| Formula | Symmetry | System | Theory | Magnetic moment per atom [μB/atom] |
|---|---|---|---|---|
| Sr$_{2}$Fe$_{2}$BiSbN | No. 8 | same cell size and shape as Sr$_{2}$Fe$_{2}$BiAsN | r2SCAN | 0.0 |
| RbCuInF6 | P312 | - | MS-B86bl | 0.1 |
| Li2MnCl4 | I-42m | +0.8% biaxial strain in the (001) plane | WC | 0.7 |
| MnRh | No. 221 | UUD spin structure | EV93 | 0.7 |